{"compound": "bare a-Al₂O₃", "system": "O atom (bonded to 2 H, and to Al of the surface; donating an H bond to O) of intact adsorbed H2O, surface coverage 0.90 nm⁻²", "method": "PBEsol ΔSCF on r2SCAN+rVV10 geometries", "remark": "not checked against measurements; one small patch, and a learned potential made the glass; at best metastable, as a reacted form is lower", "O 1s binding energy shift relative to O bonded to 2 H in gas-phase H₂O [eV]": -0.01}
{"compound": "CF₂I⁺ + I + 2e⁻ channel in electron ionization of gaseous CF₂I₂", "method": "ωB97M-V//ωB97X-D3(BJ)", "thermodynamic threshold (T = 0 K) [eV]": 9.99}
{"compound": "gas-phase ion-pair formation e⁻ + Ge(vinyl)2 → Ge(vinyl)⁺ + C2H3⁻ + e⁻", "method": "PBE0-D3(BJ)//ωB97X-D3(BJ)", "remark": "not checked against measurements", "thermodynamic threshold (T = 0 K) [eV]": 9.49}
{"compound": "single Rh adatom at an A step (with a square microfacet) of Cu(111)", "method": "transition-state theory on PBEsol with r2SCAN+rVV10's prefactor", "remark": "the same calculation in r2SCAN+rVV10 missed its lab check on barriers; the adatom is metastable, as it's lower once it enters or rearranges the surface; the prefactor is assumed, and may be tenfold off; only a scale, as the barrier is under 3 kT", "rate constant k(250 °C) per path for descent of the step by the exchange mechanism [s⁻¹]": 2.4e+11, "rate constant k(400 °C) per path for descent of the step by the exchange mechanism [s⁻¹]": 4e+11}
{"compound": "gas-phase dissociation Ru(CO)3(tBu-dad)⁻ → Ru(CO)3⁻ + tBu-dad", "system": "tBu-dad: 1,4-di-tert-butyl-1,4-diazabutadiene", "method": "ωB97M-V//ωB97X-D3(BJ)", "remark": "not checked against measurements", "dissociation energy D_0 [eV]": 2.10}
{"compound": "the gas-phase dissociative ionization e⁻ + HMe-amd → CH3NC(CH3)NH⁺ (rearranged) + CH3 + 2 e⁻", "system": "parent molecule: N,N'-dimethylacetamidine", "method": "PBE0-D3(BJ)//ωB97X-D3(BJ)", "thermodynamic threshold (T = 0 K) [eV]": 9.66}
{"compound": "non-crystalline In–Ga–Zn oxide with [In]:[Ga]:[Zn] = 1:4:1", "system": "In atom (bonded to 6 O; 2.50 Å from the defect) at interstitial H (charge +1; as a hydroxyl; nearest metals In at 2.5 Å, In at 2.7 Å, Ga at 3.0 Å, In at 3.2 Å and In at 3.3 Å)", "method": "r²SCAN", "remark": "such values missed their lab check, which had only other elements; a learned potential made the glass", "¹¹⁵In quadrupole coupling C_Q (eQV_zz/h) [MHz]": -124, "electric field gradient asymmetry parameter": 0.56}
{"compound": "decomposition of chemisorbed or physisorbed CH₃CHCH to surface-bound CH₂CHCH and H on Al/Co-terminated CoAl(110)", "method": "rev-vdW-DF2", "remark": "not checked against measurements", "energy of reaction with all species adsorbed separately [eV]": -0.10}
{"compound": "adsorbed AlCl on Al/Ir-terminated IrAl(110)", "method": "rev-vdW-DF2", "remark": "this method missed its lab check on binding energies", "free energy of adsorption with harmonic vibrational contributions at 200 °C and 10 Pa [eV]": -2.12, "free energy of adsorption with harmonic vibrational contributions at 300 °C and 10 Pa [eV]": -1.89, "free energy of adsorption with harmonic vibrational contributions at 400 °C and 10 Pa [eV]": -1.65}
{"compound": "indium gallium oxide (amorphous, 3 In per 1 Ga)", "system": "O atom (of a hydroxyl; neighbours In at 2.22 Å (which has 6 O), In at 2.26 Å (6 O), In at 2.60 Å (7 O); H at 0.975 Å; 0.97 Å from the defect) at interstitial H (charge +1; as a hydroxyl; nearest metals In at 2.6 Å, In at 2.7 Å, In at 2.8 Å, Ga at 2.9 Å and In at 3.5 Å), broadened by 1 eV, energy scale aligned to the experimental peak of ZnO", "method": "r2SCAN with half a core hole", "remark": "not checked against measurements; a learned potential made the glass", "oxygen K-edge photoabsorption cross section at peak 1 of 2 [Mb]": 0.93, "peak absorption cross section at the oxygen K edge (2nd peak out of 2) [Mb]": 1.33}
{"compound": "non-crystalline In–Ga–Zn oxide with [In]:[Ga]:[Zn] = 1:1:2", "system": "O atom (bonded to 1 In and 2 Zn; 3.97 Å from the defect) at interstitial H (charge +1; as a hydroxyl; nearest metals Zn at 2.4 Å, Zn at 2.6 Å, Zn at 2.9 Å, In at 2.9 Å and In at 3.4 Å)", "method": "HSE06 on r2SCAN geometries", "remark": "such values missed their lab check; a learned potential made the glass", "¹⁷O quadrupole coupling constant (C_Q) [MHz]": 5.13}
{"compound": "wurtzite-type AlN with ytterbium substituted on 4.17% of the cation sites", "system": "fully relaxed, single Al₄₆Yb₂N₄₈ SQS", "method": "r2SCAN+rVV10", "mean qB(Al) [e]": 2.50, "mean qB(Yb) [e]": 1.91, "mean qB(N) [e]": -2.47}